{"formula": "shorted capacitor of wurtzite AlN (0001) on Pt(111) and under Ti-ended TiN(111)", "case": "8 cation planes thick, fcc Pt and rock-salt TiN strained to fit the film, abrupt single-domain model", "xc": "r2SCAN+rVV10", "remark": "not checked against measurements; an electrode reconstructed; such voltages were far off in lab checks, mostly with the wrong sign", "built-in bias from the top-minus-bottom electron barrier difference at zero electric displacement [V]": -1.11}
{"formula": "short-circuited Pt/o-Hf0.5Zr0.5O2/Pt heterostructure (polar Pca2_1 phase, all layers (111)-oriented)", "case": "6 cation planes thick, ordered alloy, fcc Pt strained to fit the film, abrupt single-domain model, polarization counted from cubic fluorite, with 1/2 N added for each outermost cation at its top interface", "xc": "r2SCAN+rVV10", "remark": "not checked against measurements; an electrode reconstructed; such voltages were far off in lab checks, mostly with the wrong sign", "built-in bias from the top-minus-bottom electron barrier difference at zero electric displacement [V]": 0.09}
{"formula": "shorted MIM capacitor with a wurtzite Al0.67Sc0.33N(0001) dielectric and Mo(110) electrodes", "case": "8 cation planes thick, ordered alloy with zigzag chains of the rarer cation, bcc Mo strained to fit the film, single domain, with Y in place of all the outermost cations at its top interface", "xc": "TASK on r2SCAN+rVV10 geometries", "remark": "not checked against measurements; an interface reacted; carriers spilled into the film in r2SCAN+rVV10, so barriers and fields reflect a pinned band edge, not the interface; such voltages were far off in lab checks, mostly with the wrong sign", "built-in bias from the top-minus-bottom electron barrier difference at zero electric displacement [V]": -0.68}
{"formula": "shorted capacitor of wurtzite Al0.67Sc0.33N (0001) on Pt(111) and under Zr-ended ZrN(111)", "case": "8 cation planes thick, ordered alloy with zigzag chains of the rarer cation, fcc Pt and rock-salt ZrN strained to fit the film, abrupt single-domain model", "xc": "RPBE on r2SCAN+rVV10 geometries", "remark": "not checked against measurements; such voltages were far off in lab checks, mostly with the wrong sign", "built-in bias from the top-minus-bottom electron barrier difference at zero electric displacement [V]": -1.15}
{"formula": "short-circuited Ru(0001)/Pca2_1-ZrO2(111)/Ru(0001) heterostructure", "case": "6 cation planes thick, hcp Ru strained to fit the film, abrupt single-domain model, polarization counted from cubic fluorite, with 1/2 O removed and 1/2 N added for each outermost cation at its top interface", "xc": "LDA on r2SCAN+rVV10 geometries", "remark": "not checked against measurements; such voltages were far off in lab checks, mostly with the wrong sign", "built-in bias from the top-minus-bottom electron barrier difference at zero electric displacement [V]": -0.18}
{"formula": "orthorhombic (Pca2_1) Hf0.5Zr0.5O2(001) ferroelectric capacitor with O-terminated IrO2(100) electrodes at zero bias", "case": "8 cation planes thick, ordered alloy, rutile IrO2 strained to fit the film, abrupt single-domain model, polarization counted from cubic fluorite, with 1/2 N added for each outermost cation at its top interface", "xc": "r2SCAN+rVV10", "remark": "not checked against measurements; an electrode reconstructed; such voltages were far off in lab checks, mostly with the wrong sign", "built-in bias from the top-minus-bottom electron barrier difference at zero electric displacement [V]": 0.40}
{"formula": "orthorhombic (Pca2_1) ZrO2(001) ferroelectric capacitor with Ti-terminated TiN(111) electrodes at zero bias", "case": "8 cation planes thick, rock-salt TiN strained to fit the film, abrupt single-domain model, polarization counted from cubic fluorite, with 1 O removed for each outermost cation at its top interface", "xc": "PBEsol on r2SCAN+rVV10 geometries", "remark": "not checked against measurements; a band edge is near the Fermi level in r2SCAN+rVV10, so carriers may spill into the film; electrons in the film probably pin an interface's barrier; such voltages were far off in lab checks, mostly with the wrong sign", "built-in bias from the top-minus-bottom electron barrier difference at zero electric displacement [V]": 0.07}